Calculations on a C atom (in C3H9Si; bonded to 3 H and Si; one of 2 alike) of reacted SiMe3F (split into C3H9Si (on Si and Ti) and F (on Ti)) on bare, unpassivated (001) surface of the C54 polymorph of TiSi2 (coverage 0.64 per nm²) with r²SCAN on r²SCAN+rVV10 geometries (remark: the thin slab distorts; the surface is metastable, as it has a lower form; other products may be lower) yield a Bader charge of C (ground state) of -0.75 e, a Bader charge of C (with the core hole, counting its charge) of -1.41 e, an adsorbate's gain of Bader electrons with the core hole (which overstates the charge transfer) of 0.67 and a range of the initial-state C 1s shifts over the like atoms (highest less lowest) of 0.19 eV.

With r²SCAN on r²SCAN+rVV10 geometries, we obtain for a C atom (bonded to 3 H and C, and to Ru of the surface) of intact adsorbed Mo(NtBu)2(NMe2)2 on 0.25 ML O(hcp)/Ru(0001)-(2×2) (coverage 0.57 per nm²) a Bader charge of C (ground state) of -0.12 e, a Bader charge of C (with the core hole, counting its charge) of -1.16 e and an adsorbate's gain of Bader electrons with the core hole (which overstates the charge transfer) of 0.53.

With r²SCAN on r²SCAN+rVV10 geometries, we obtain for a C atom (in C2H5; bonded to 2 H and C, and to Zn of the surface) of reacted AlEt3 (split into C4H10Al (on O) and C2H5 (on Zn)) on hydroxyl-terminated wurtzite ZnO(0001) with bridging OH at a surface density of 5.6 nm⁻² (coverage 0.92 per nm²) (remark: the slab has an unscreened polarization field; other products may be lower) a Bader charge of C (ground state) of -0.29 e, a Bader charge of C (with the core hole, counting its charge) of -1.11 e and an adsorbate's gain of Bader electrons with the core hole (which overstates the charge transfer) of 0.36.

Calculations on a C atom (in C2H5Al; bonded to 3 H and C) of the adsorbed product of the step O-H* + O-AlEt2* → (O)2AlEt* + C2H6 (earlier: AlEt3 monomer binds at O-H and loses Et as C2H6) on am-InGaZnO4 with a surface OH concentration of 6.9 per nm² (coverage 0.86 per nm²) with r²SCAN on r²SCAN+rVV10 geometries (remark: one small patch, and a learned potential made the glass; the surface is metastable, as it has a lower form; the product may have lower forms) yield a Bader charge of C (ground state) of 0.02 e, a Bader charge of C (with the core hole, counting its charge) of -1.08 e and an adsorbate's gain of Bader electrons with the core hole (which overstates the charge transfer) of 0.11.